DFT results

r2SCAN run on ZrNiAg2 (space group Pmmn) finished: density = 8.96 g/cm3, formation energy with respect to competing phases = 18 meV per atom, E_coh per atom = 4.23 eV/atom, density of states at the Fermi level = 0.55 per eV per atom